rock-salt LuS (Fm$\bar{3}$m) / optB88-vdW / density of states within about 0.2 eV of the Fermi level 0.413 states/eV per atom / mean Fermi velocity 9.583 10⁵ m/s / shear modulus (Hill average) 47.86 GPa / Young's modulus (Hill average) 125.8 GPa / elastic constant C11 285.9 GPa / elastic constant C12 26.49 GPa